First-principles data

With DFT (LDA), we obtain for the (111) facet of Lu-In compound LuIn3 [Pm-3m, No. 221] (thickness t = 7.8 Å) (remark: doubtful: it includes the strain energy of another functional's geometry) a surface energy of 0.95 J/m2. With r²SCAN+rVV10, we obtain for the (100) facet of In3 P2 Sb1 [Imm2, No. 44] (thickness t = 8.7 Å) (remark: doubtful: it includes the strain energy of another functional's geometry) a surface energy of 0.66 J/m2.